Calculated properties

The (100) face of titanium orthosilicate (TiSiO$_4$) in Cmmm (12.6 Å thick film) was studied in HSEsol, where its calculated band gap equals 2.86 eV.
Within optB88-vdW, a Cl atom occupying a Te lattice site (next to 3 Sc) in ScSbSeTe$_2$ in R3m (x_Cl = 25%) is found to have a density of states within about 0.4 eV of the Fermi level of 0.458 states/eV per atom.
A neutral Be-on-Si antisite defect in Be$_2$YNbSi$_2$ in P-3m1 (+2% biaxial strain in the (0001) plane of the ordered structure, 24-atom supercell) was studied in DFT-PBEsol, where its density of states within about 0.4 eV of the Fermi level equals 0.320 states/eV per atom.
Within DFT-HSE06, gamma-phosphorus(V) nitride(100) in Imm2 (3.9 Å thick film) is found to have a calculated smallest direct gap of 0.699 eV.
trilithium phosphide (Li$_3$P) in P6/mmm was studied in optB88-vdW, where its hole mass (harmonic mean over directions) equals 0.672 m_e.
The (10-10) surface of AuCuSn2 in P-3m1 (11.0 Å film) was studied in WC, where its work function equals 4.25 eV.
Within DFT-PBE, the (11-20) surface of CdHgSSe in R3m (6.5 Å film) is found to have a surface energy of 0.24 J/m².
Within DFT-r2SCAN, CaSiGe(11-20) in R3m (7.8 Å thick film) is found to have a density of states within about 0.2 eV of the Fermi level of 0.367 states/eV per atom.